First-principles data

formula, space group, case, functional, remark, surface energy σ [J m⁻²]
cubic TiAl₃, -, "(111) face, 4.6 Å slab", GGA-PBEsol, -, 1.43
GdO₂, "C2/m, #12", "(010) face, 5.8 Å slab", HSE06, doubtful: it includes the strain energy of another functional's geometry, 1.28